CuYSi (P6₃/mmc, no. 194) by r2SCAN => heat of formation -0.74 eV/atom
GaCo₂Ge (Fm3̄m, no. 225), (110) surface plane by r2SCAN (remark: on (110), next to Co) => Ea(H₂* dissociation, r2SCAN) 0.21 eV, adsorption energy ΔE_ads of H₂ dissociated into neighboring fragments, calculated with r2SCAN -0.23 eV, r2SCAN transition-state energy for H₂ dissociation -0.11 eV
Zn₂Rh₃P (P4₁32, no. 213) by r2SCAN => magnetic moment per atom 0.00 μB/atom
MnAg₂Na₄Cl₈ (Pmmm, no. 47) by r2SCAN+rVV10 => heat of formation -1.65 eV/atom